Computed values

| Crystal | Space group | Functional | Result |
|---|---|---|---|
| K2InVBr6 | P-1 | r2SCAN+U+rVV10 shifted to the HSE06 gap | RI (long-wavelength limit) 2.34; ion-clamped dielectric constant 5.49; index of refraction at 589 nm 1.79; long-wavelength birefringence 0.590; birefringence at 589 nm 0.930; threshold energy for direct absorption of 1 per micrometer 1.19 eV |
| Ni2Rh | Immm | r2SCAN | mean atoms-in-molecules (AIM) basin volume for Ni 10.6 Å³; mean atoms-in-molecules (AIM) basin volume for Rh 14.4 Å³ |